Task: estimate the MACE-MPA-0 (machine-learned potential) result for In3GaP4 in #38.
Answer: shear modulus (Hill average) 30.82 GPa, Young's modulus (Hill average) 80.52 GPa, Poisson's ratio (Hill average) 0.306, Vickers hardness (empirical estimate) 4.653 GPa, longitudinal speed of sound in a polycrystal 5.000 km/s and transverse speed of sound in a polycrystal 2.641 km/s

Q: What does MACE-MPA-0 (machine-learned potential) give for MgZnAl4O8 in #216?
A: The shear modulus (Hill average) is 98.86 GPa, the Young's modulus (Hill average) is 253.1 GPa, the highest zone-centre vibration of the computed cell is 726.6 cm⁻¹, the energy of mixing from ZnAl2O4 and MgAl2O4 in the Fd-3m structure is -3.494 meV/atom, the Poisson's ratio (Hill average) is 0.280 and the longitudinal speed of sound in a polycrystal is 9.033 km/s.

Q: What does PET-OMat-S+D3(BJ) (machine-learned potential) give for Cs2Y2Cd2Te5Se in #38?
A: The shear modulus (Hill average) is 15.04 GPa, the Young's modulus (Hill average) is 37.21 GPa, the highest zone-centre vibration of the computed cell is 182.2 cm⁻¹, the energy of mixing from CsYCdSe3 and CsYCdTe3 in the Cmcm structure is -0.973 meV/atom, the Poisson's ratio (Hill average) is 0.237 and the longitudinal speed of sound in a polycrystal is 2.831 km/s.

Q: What does PET-OMat-S (machine-learned potential) give for MgGeN2 in #156?
A: The shear modulus (Hill average) is 70.91 GPa, the Young's modulus (Hill average) is 179.0 GPa, the elastic constant C11 is 227.9 GPa, the elastic constant C12 is 89.88 GPa, the elastic constant C13 is 52.28 GPa and the elastic constant C33 is 283.9 GPa.

Task: estimate the PET-OMAD-S+D3(BJ) (machine-learned potential) result for Bi2Sb2S3Se3 in Cm.
Answer: shear modulus (Hill average) 19.36 GPa, Young's modulus (Hill average) 50.50 GPa, highest zone-centre vibration of the computed cell 286.7 cm⁻¹ and Poisson's ratio (Hill average) 0.304

Q: What does MACE-MPA-0+D3(BJ) (machine-learned potential) give for Mg2Cd6Se4TeS3 in Cm?
A: The shear modulus (Hill average) is 13.13 GPa, the Young's modulus (Hill average) is 36.02 GPa, the highest zone-centre vibration of the computed cell is 316.0 cm⁻¹, the energy of mixing from MgCd3Se2Te2 and MgCd3Se2S2 in the Pm structure is 0.691 meV/atom, the Poisson's ratio (Hill average) is 0.371 and the longitudinal speed of sound in a polycrystal is 3.668 km/s.

Q: What does PET-OMat-S (machine-learned potential) give for Mg3Cd2ZnSe6 in Cm?
A: The shear modulus (Hill average) is 16.82 GPa, the Young's modulus (Hill average) is 44.97 GPa and the Poisson's ratio (Hill average) is 0.337.

Task: estimate the MACE-MPA-0 (machine-learned potential) result for Ge5C3 in #215.
Answer: shear modulus (Hill average) 60.06 GPa, Young's modulus (Hill average) 161.9 GPa, highest zone-centre vibration of the computed cell 537.8 cm⁻¹, energy of mixing from C and Ge in the Fd-3m structure 505.0 meV/atom, Poisson's ratio (Hill average) 0.348 and Vickers hardness (empirical estimate) 9.069 GPa

Q: What does MACE-MPA-0 (machine-learned potential) give for FeNi2 in #47?
A: The shear modulus (Hill average) is 89.31 GPa, the Young's modulus (Hill average) is 231.6 GPa, the Poisson's ratio (Hill average) is 0.297, the longitudinal speed of sound in a polycrystal is 6.024 km/s, the transverse speed of sound in a polycrystal is 3.239 km/s and the elastic Debye temperature is 480.3 K.

Task: estimate the PET-MAD-S 1.6 (machine-learned potential) result for PbTaSi2C2Ge2 in #3.
Answer: shear modulus (Hill average) 38.53 GPa, Young's modulus (Hill average) 102.2 GPa, highest zone-centre vibration of the computed cell 786.7 cm⁻¹, Poisson's ratio (Hill average) 0.327, longitudinal speed of sound in a polycrystal 4.608 km/s and transverse speed of sound in a polycrystal 2.339 km/s

Task: estimate the SevenNet-0 (machine-learned potential) result for RbNaLi2O2 in Pmn21.
Answer: shear modulus (Hill average) 15.42 GPa, Young's modulus (Hill average) 39.26 GPa, highest zone-centre vibration of the computed cell 746.4 cm⁻¹, Poisson's ratio (Hill average) 0.273, longitudinal speed of sound in a polycrystal 4.438 km/s and transverse speed of sound in a polycrystal 2.479 km/s

Q: What does MACE-MPA-0 (machine-learned potential) give for ZrWN2 in #174?
A: The shear modulus (Hill average) is 56.14 GPa, the Young's modulus (Hill average) is 156.7 GPa, the elastic constant C11 is 299.8 GPa, the elastic constant C12 is 253.9 GPa, the elastic constant C13 is 172.7 GPa and the elastic constant C33 is 452.3 GPa.

Task: estimate the PET-MAD-S 1.6 (machine-learned potential) result for TiTaS2 in Imm2.
Answer: shear modulus (Hill average) 90.07 GPa, Young's modulus (Hill average) 226.7 GPa, Poisson's ratio (Hill average) 0.259, longitudinal speed of sound in a polycrystal 5.862 km/s, transverse speed of sound in a polycrystal 3.344 km/s and elastic Debye temperature 447.7 K

Experimentally, Ti0.25Nb0.75 (alloy, Im-3m) has a Young's modulus of 104 GPa (298 K, dynamic impact).
Task: estimate the MACE-MPA-0 (machine-learned potential) result for TiNb3 in #225.
Answer: shear modulus (Hill average) 6.60 GPa, Young's modulus (Hill average) 19.46 GPa, highest zone-centre vibration of the computed cell 210.2 cm⁻¹ and energy of mixing from Nb and Ti in the Im-3m structure -3.296 meV/atom

Q: What does PBEsol give for AlGa3P4 in #215?
A: The shear modulus (Hill average) is 51.25 GPa, the Young's modulus (Hill average) is 128.1 GPa, the elastic constant C11 is 133.1 GPa, the elastic constant C12 is 61.65 GPa and the elastic constant C44 is 65.28 GPa.

Task: estimate the rigid-ion Morse (force field) result for Ca2Sn2SiGeO10 in #5.
Answer: shear modulus (Hill average) 45.56 GPa, Young's modulus (Hill average) 120.7 GPa, highest zone-centre vibration of the computed cell 933.8 cm⁻¹, energy of mixing from CaSnSiO5 and CaSnGeO5 in the C2/c structure 3.582 meV/atom, Poisson's ratio (Hill average) 0.325 and longitudinal speed of sound in a polycrystal 6.131 km/s

Q: What does rigid-ion Morse (force field) give for ScZnAlO4 in #74?
A: The shear modulus (Hill average) is 82.68 GPa and the Young's modulus (Hill average) is 217.0 GPa.

Task: estimate the PBE result for Al2CS in #160.
Answer: shear modulus (Hill average) 58.27 GPa, Young's modulus (Hill average) 143.6 GPa, elastic constant C11 217.5 GPa, elastic constant C12 61.36 GPa and elastic constant C13 31.29 GPa

Q: What does MACE-MPA-0+D3(BJ) (machine-learned potential) give for YOI in P4/nmm?
A: The shear modulus (Hill average) is 18.97 GPa, the Young's modulus (Hill average) is 47.16 GPa, the elastic constant C11 is 123.6 GPa, the elastic constant C12 is 18.81 GPa, the elastic constant C13 is 11.11 GPa and the elastic constant C33 is 24.14 GPa.

Task: estimate the PBE result for Sc2TaNbN4 in #187 (remark: doubtful).
Answer: shear modulus (Hill average) 191.9 GPa, Young's modulus (Hill average) 464.7 GPa, elastic constant C11 529.6 GPa, elastic constant C12 147.5 GPa, elastic constant C13 127.8 GPa and elastic constant C33 542.9 GPa

Q: What does PET-MAD-S 1.6 (machine-learned potential) give for Al4CoRu3 in #229?
A: The shear modulus (Hill average) is 121.4 GPa, the Young's modulus (Hill average) is 304.1 GPa, the energy of mixing from AlRu and AlCo in the Pm-3m structure is -12.87 meV/atom, the Poisson's ratio (Hill average) is 0.253, the longitudinal speed of sound in a polycrystal is 6.951 km/s and the transverse speed of sound in a polycrystal is 3.998 km/s.

Q: What does PET-OMat-S (machine-learned potential) give for CoNiIrSi6 in #44?
A: The shear modulus (Hill average) is 43.11 GPa, the Young's modulus (Hill average) is 119.2 GPa, the highest zone-centre vibration of the computed cell is 390.4 cm⁻¹, the energy of mixing from CoNi2Si6 and CoIr2Si6 in the Immm structure is -1.991 meV/atom, the Poisson's ratio (Hill average) is 0.383 and the longitudinal speed of sound in a polycrystal is 5.973 km/s.

Task: estimate the PBEsol result for Ba2ZrTiO6 in #123.
Answer: shear modulus (Hill average) 106.3 GPa, Young's modulus (Hill average) 264.1 GPa, elastic constant C11 313.5 GPa, elastic constant C12 107.4 GPa, elastic constant C13 94.20 GPa and elastic constant C33 318.7 GPa

Task: estimate the PET-OMAD-S (machine-learned potential) result for AgAu in P4/mmm.
Answer: shear modulus (Hill average) 38.04 GPa, Young's modulus (Hill average) 104.3 GPa and energy of mixing from Au and Ag in the Fm-3m structure -58.10 meV/atom